{"formula": "CsKCuBrCl6", "sg": "P4/nmm", "xc": "r2SCAN-L", "remark": "doubtful: it includes the strain energy of another functional's geometry", "energy per atom referenced to the I-4m2 atomic arrangement [meV per atom]": -0.731}